Computed values

RPBE ΔSCF on r²SCAN+rVV10 geometries gives a surface Ru atom (bonded to H, O and 9 Ru, and to C of the adsorbate; 1.0 Å below the adsorbate-free surface's top heavy atom) beside the adsorbed product of the step RuCp2 → C10H9Ru* + H* (RuCp2 dissociates at a C-H bond of a ring) on Ru(0001)-(2×2) with 0.25 ML of O in hcp sites (coverage 0.99 per nm²) (remark: its lab check passed, but had no case like this; the product may have lower forms) an EB(Ru 3d5/2) (EF = 0, calibrated to one experimental line) of 280.22 eV and a Ru 3d5/2 chemical shift referenced to the substrate's own Ru 3d5/2 line of 0.23 eV.